TASK gives V_O with added N near the a-Al₂O₃/a-InGa₃Zn₂O₈ interface (at a depth of 4.9 Å in amorphous InGa₃Zn₂O₈ from interface 1) (remark: one site in one model; the glass itself may hold the carrier; includes a wider rearrangement of the stack; the same calculation in HSE06 missed its lab check) a thermodynamic charge-state transition energy (+3/+2) measured from the valence band top of amorphous InGa₃Zn₂O₈ of 0.52 eV and a thermodynamic charge-state transition energy (+2/+1) measured from the valence band top of amorphous InGa₃Zn₂O₈ of 0.90 eV.